Computed values

Within revTPSS, Co2NiGe2 (space group Pmma, orthorhombic) is found to have a density of 8.84 g/cm³ and a states at Fermi level of 0.56 per eV per atom.
Ca2La8Cr5Ti5O30 (space group P-1, triclinic) was studied in r2SCAN+U, where its density equals 6.06 g/cm³ and its energy above competing phases equals 11 meV/atom.
orthorhombic MgSiN2 (space group Pna21) was studied in r2SCAN, where its energy of formation equals -1.37 eV per atom.
CuScSe2 (space group C2/m, monoclinic) (bands: hse06, direction: fastest, kelvin: 300, field: 20, length: 50, deformation: 0.5) was studied in ensemble Monte Carlo (on r2SCAN's valleys corrected by HSE06, with an input set by hand) (remark: with an input chosen by hand, with imaginary phonons left out, with couplings borrowed from higher states), where its maximum drift velocity of electrons equals 0.75 10⁷ cm/s, its field at which electrons reach 90% of their maximum velocity equals 140 kV/cm, its drift velocity of electrons at 20 kV/cm equals 0.138 10⁷ cm/s, its mean energy of electrons at 20 kV/cm equals 0.043 eV, its mean velocity of electrons over their first 50 nm at 20 kV/cm equals 0.13 10⁷ cm/s and its electron mobility along the field by Monte Carlo equals 72 cm²/(V s).
Within r2SCAN, the (11-1) surface of bismite (Bi2O3) is found to have a surface energy of 0.35 J/m².
Within HSE06, CdGaAlSe4 (space group I-4, tetragonal) is found to have a theoretical band gap of 2.60 eV.
Within isotropic Eliashberg theory in r2SCAN, AlHf4N3 (space group P63/mmc, hexagonal) is found to have a superconducting temperature by isotropic Eliashberg theory of 0.6 K.
CsLa2Ti2NbO10 (space group P4mm) was studied in r2SCAN, where its bulk modulus equals 94 GPa.
BiCrTeO6 (space group P-31c) was studied in r2SCAN, where its energy of formation equals -1.59 eV per atom.
Cd2GeTe4 (space group I-4, tetragonal) was studied in r2SCAN+rVV10, where its bulk modulus equals 32 GPa.
Within TASK, wurtzite CdTe (space group P63mc, hexagonal) is found to have a theoretical excess of the least direct gap over the band gap in TASK of 0.00 eV.
Within r2SCAN, Gd3GaO (space group Pm-3m, cubic) is found to have an energy of formation of -1.48 eV per atom.
HgGaSbTe (space group R3m, rhombohedral) was studied in r2SCAN+rVV10, where its Debye mean of the sound speeds equals 2.00 km/s, its highest sound speed in any direction equals 3.78 km/s, its lowest sound speed in any direction equals 1.45 km/s, its acoustic impedance of a polycrystal equals 23.2 MRayl and its least lattice thermal conductivity at 300 K by Cahill's model equals 0.38 W/(m K).
Ce4N3F (space group Cmmm, orthorhombic) was studied in r2SCAN (remark: the magnetic order is undecided), where its net moment equals 0.05 μB per atom.
Within HSE06, SiSe (space group Cmc21, orthorhombic) is found to have a theoretical least direct gap of 1.14 eV.
the MnFe4Ga(10-3) surface (space group P-1, triclinic) was studied in r2SCAN, where its surface energy equals 2.01 J/m².
the HgCl2(010) surface (space group Pnma, orthorhombic) was studied in r2SCAN+rVV10, where its surface energy equals 0.18 J/m².
NiCoV4O12 (space group C2, monoclinic) was studied in r2SCAN+U (remark: without LO-TO splitting), where its top optical phonon equals 969 cm⁻¹.
Sr3(BO3)P (space group P63/mmc, hexagonal) was studied in r2SCAN, where its lattice thermal conductivity along a at 300 K by the Boltzmann equation in r2SCAN equals 3.06 W/(m K), its lattice thermal conductivity along b at 300 K by the Boltzmann equation in r2SCAN equals 3.06 W/(m K), its lattice thermal conductivity along c at 300 K by the Boltzmann equation in r2SCAN equals 2.93 W/(m K), its free path beyond which half of the heat is carried at 300 K by the Boltzmann equation in r2SCAN equals 41.4 nm, its mean lattice thermal conductivity with one isotope of each element at 300 K by the Boltzmann equation in r2SCAN equals 3.06 W/(m K) and its share of the heat-carrying phonons' scattering that is by four-phonon collisions at 300 K by the Boltzmann equation in r2SCAN equals 6.7 %.
Within DD-r2SCANH with spin-orbit coupling, HgBeTe2 (space group I-42d, tetragonal) is found to have an excess of the least direct gap over the band gap by DD-r2SCANH of 0.00 eV.
In experiments on GeSe (Pnma), the formation enthalpy is -50.3 kJ/mol (298.15 K, fluorine combustion calorimetry). Within r2SCAN+rVV10, α-GeSe (space group Pnma, orthorhombic) is found to have an energy of formation of -0.21 eV per atom.
Within r2SCAN, the KTbGeS4(10-4) surface (space group P21, monoclinic) is found to have a surface energy of 0.27 J/m².
Tl2CdSiTe4 (space group I-42m, tetragonal) was studied in a photodiode's simulation (drift-diffusion, with HSE06's gap and carriers and r2SCAN+rVV10's spectrum), where its photodiode bandwidth equals 5.53 GHz, its bandwidth-efficiency product equals 1.23 GHz, its saturation current density equals 4159.1 A/cm² and its quantum efficiency at 940 nm equals 22 %.
the Zr5In3C(11-22) surface (space group P63/mcm, hexagonal) was studied in r2SCAN, where its surface energy equals 1.66 J/m².
Within r2SCAN, the MgCd2Se2S(310) surface (space group Cmc21, orthorhombic) is found to have a surface energy of 0.41 J/m².
Y5Sb4Te (space group Immm) was studied in r2SCAN+rVV10, where its plasma frequency along a equals 3.04 eV, its plasma frequency along b equals 3.36 eV, its plasma frequency along c equals 2.84 eV and its highest plasma frequency of any direction equals 3.36 eV.
Mn2Fe3Al3 (space group Immm, orthorhombic) was studied in r2SCAN, where its density equals 5.67 g/cm³, its energy above competing phases equals 80 meV/atom, its cohesive energy equals 4.08 eV/atom and its states at Fermi level equals 0.50 per eV per atom.
Within r2SCAN, Cu2Al2TeSe3 (space group C2, monoclinic) is found to have a theoretical band gap of 1.38 eV.
Within Boltzmann equation in the hybrid HSE06, MgCdO2 (space group R-3m, rhombohedral) (temperature: 300) is found to have a mean lattice thermal conductivity at 300 K by the Boltzmann equation in HSE06 of 7.94 W/(m K), a lattice thermal conductivity in its worst direction at 300 K by the Boltzmann equation in HSE06 of 7.42 W/(m K), a ratio of the best direction's lattice thermal conductivity to the worst's at 300 K by the Boltzmann equation in HSE06 of 1.11, a mean width of the phonons, as a share of their frequency, at 300 K by the Boltzmann equation in HSE06 of 2.86 % and a share of the lattice thermal conductivity that is tunnelling between modes at 300 K by the Boltzmann equation in HSE06 of 4.36 %.
Cd5SeS4 (space group P21) (carriers: electrons) was studied in HSE06, where its electron mass in HSE06, in the lightest direction equals 0.16 mₑ, its electron mass in HSE06, in the heaviest direction equals 0.17 mₑ, its assured density-of-states mass of the electrons in HSE06 equals 0.16 mₑ, its complexity factor of the electrons in HSE06 equals 1, its assured complexity factor of the electrons in HSE06 equals 1 and its least vertical distance from the electrons' band to the next, near its edge, in HSE06 equals 1.54 eV.
Within HSE06, La3RhO6 (space group P21/c, monoclinic) is found to have a theoretical band gap of 3.47 eV.
Hf4Al2CN (space group P-3m1, trigonal) was studied in r2SCAN, where its volume equals 16.1 Å³ per atom.